Computed values

formula  symmetry  system  functional  remark  calculated VBM–CBM gap [eV]  measured
CdO$_2$Sr  P4/mmm  -  AM05  -  0.00  -
cubic CsO$_3$Ta  -  -  r²SCAN+D3(BJ)-ATM  -  2.27  -
CN$_2$NbRu$_2$  Amm2  -  DFT-PBEsol  -  0.00  -
CdGeP$_2$  P$\bar{4}$m2  in the unit cell of ZnGeP$_2$  DFT-r2SCAN  -  0.20  unstrained CdGeP2 (chalcopyrite, I-42d): band gap = 1.72 eV (298 K, direct)
B$_4$Ni  R$\bar{3}$m  -  DFT-PBEsol  -  0.00  -
TaRu2RhAl2  P4mm  -  DFT-HSE06  -  0.00  -
Mo$_9$NbW$_2$  Immm  +1.5% biaxial strain parallel to (010)  HISS  -  0.00  -
AgGa$_2$NaO$_4$  R$\bar{3}$m  (1+1) SL  B3LYP  -  1.89  -
Cd$_2$ClI$_5$Mn  Cm  uniaxial strain ∥ [100]: +1.5%  LDA+U  -  1.90  -
rhombohedral MoS$_2$  -  -  HSE06+D3(BJ)  -  1.48  -
MgTaGe  P4/nmm  -  DFT-HSE06  -  0.00  -
MnO$_6$Ta$_2$  C2/m  in the unit cell of MnV$_2$O$_6$  DFT-HSE06  -  3.02  -
PdCu6Zn  P4/mmm  -  DFT-HSE06  -  0.00  -
AtCaCl  P4/nmm  -  HSE06+D3  -  3.90  -
Sn3Ge2Si7  Cm  -  DFT-HSE06  -  0.33  -
GaKSe$_4$Zn$_2$  I$\bar{4}$  -  DFT-HSE06  -  1.48  -
ordered Sn$_{0.5}$Si$_{0.5}$O$_2$  Pmn2$_1$  in the unit cell of SnGeO$_4$  DFT-r2SCAN  -  1.96  -
Br$_6$Cs$_2$KMo  Fm$\bar{3}$m  in the unit cell of Cs$_2$KMoCl$_6$  DFT-HSE06  -  3.20  -
ordered Mg$_{0.5}$Zn$_{0.5}$S$_{0.75}$Te$_{0.25}$  Amm2  external pressure of 2 GPa  AM05  -  1.11  -
Cu$_2$HgSe$_2$SiTe$_2$  Fmm2  -  DFT-r2SCAN  doubtful: the gap is so narrow that the bands may be crossed or inverted  0.13  -
MoSe$_4$Ta  P$\bar{6}$m2  in the unit cell of MoVSe$_4$  HSE06+D3(BJ)  -  0.00  -
K$_2$NaO$_8$Ta  I$\bar{4}$2m  -  optB88-vdW+U  -  2.77  -
NiPd2IrGe2  P-4m2  -  DFT-HSE06  -  0.00  -
BaCa$_2$CuSr  P4/mmm  -  PBEsol+D3(BJ)  -  0.00  -